First-principles data

Co3IrS8 (R-3, #148) was studied in r2SCAN, where its magnetic moment per atom equals 0.33 μ_B/atom.
Li2SrGeO4 (I-42m) was studied in PBE, where its magnetic moment per atom equals 0.00 μ_B/atom.
TlFeCl4 (R3, #146) was studied in r2SCAN+U+rVV10, where its magnetic moment per atom equals 0.00 μ_B/atom.
Within HSEsol, K2BrCl (I41/amd) is found to have a magnetic moment per atom of 0.00 μ_B/atom.
Ca9Ag4Si5 (P4/mmm, #123) was studied in r2SCAN, where its magnetic moment per atom equals 0.00 μ_B/atom.
BiPt3Se5 (P31c, #159) was studied in PBEsol, where its magnetic moment per atom equals 0.00 μ_B/atom.
GdBiCr2O6 (Pmc2_1, #26) was studied in r2SCAN (remark: the magnetic order is undecided), where its magnetic moment per atom equals 0.00 μ_B/atom.
Within rev-vdW-DF2, KAuS (Cmcm, #63) is found to have a magnetic moment per atom of 0.00 μ_B/atom.
EuYTiO5 (P21/m) was studied in r2SCAN (remark: the magnetic order is undecided), where its magnetic moment per atom equals 0.75 μ_B/atom.
Within r2SCAN+rVV10, KNaPtTe2 (C2/m, #12) is found to have a magnetic moment per atom of 0.00 μ_B/atom.
Within r2SCAN, Tl4MoO5 (P2_1, #4) is found to have a magnetic moment per atom of 0.00 μ_B/atom.
VRuP (F-43m, #216) was studied in r2SCAN, where its magnetic moment per atom equals 0.00 μ_B/atom.
TlInGeTe4 (I-4, #82) was studied in r2SCAN+rVV10, where its magnetic moment per atom equals 0.00 μ_B/atom.
Within r2SCAN+rVV10, Cs9Cr2P4H5 (C2/m, #12) is found to have a magnetic moment per atom of 0.00 μ_B/atom.
Within r2SCAN, KCdMn2O8 (R-3, #148) is found to have a magnetic moment per atom of 0.08 μ_B/atom.
Rb2Ga4O7 (P-1, #2) was studied in r2SCAN, where its magnetic moment per atom equals 0.00 μ_B/atom.
Si3H8O(OH)2 (P1, #1) was studied in r2SCAN+D4, where its magnetic moment per atom equals 0.00 μ_B/atom.
Within PBE, RuBe3 (P6_3/mmc, #194) is found to have a magnetic moment per atom of 0.00 μ_B/atom.
RbBr2 (I4/mmm) was studied in r2SCAN+rVV10, where its magnetic moment per atom equals 0.00 μ_B/atom.
Within r2SCAN, rutile PdO2 (remark: the magnetic order is undecided) is found to have a magnetic moment per atom of 0.05 μ_B/atom.
Within r2SCAN, HgTaS2 (P-6m2) is found to have a magnetic moment per atom of 0.00 μ_B/atom.
Within r2SCAN, Cs2LiLaBi2 (P-4m2, #115) is found to have a magnetic moment per atom of 0.00 μ_B/atom.
NaLaLu2O5 (Cm, #8) was studied in r2SCAN+rVV10, where its magnetic moment per atom equals 0.00 μ_B/atom.
RbCuO (Cmcm, #63) was studied in r2SCAN+rVV10, where its magnetic moment per atom equals 0.00 μ_B/atom.
Within r2SCAN, BaO (P4/nmm) is found to have a magnetic moment per atom of 0.00 μ_B/atom.
CuSi4P3 (Pmm2, #25) was studied in r2SCAN, where its magnetic moment per atom equals 0.00 μ_B/atom.
Sr2FeRuO6 (P2_1/c, #14) was studied in r2SCAN+U, where its magnetic moment per atom equals 0.00 μ_B/atom.
Within r2SCAN, Li2Hg3Cd6S9 (P1, #1) is found to have a magnetic moment per atom of 0.00 μ_B/atom.
InNbF6 (R-3, #148) was studied in r2SCAN, where its magnetic moment per atom equals 0.00 μ_B/atom.
Within r2SCAN+rVV10, Cs2TlFeCl6 (Fm-3m, #225) is found to have a magnetic moment per atom of 0.00 μ_B/atom.
NaBiCu2O4 (Fmm2, #42) was studied in r2SCAN, where its magnetic moment per atom equals 0.00 μ_B/atom.
Within r2SCAN, Ca2YN2 (R-3m) is found to have a magnetic moment per atom of 0.00 μ_B/atom.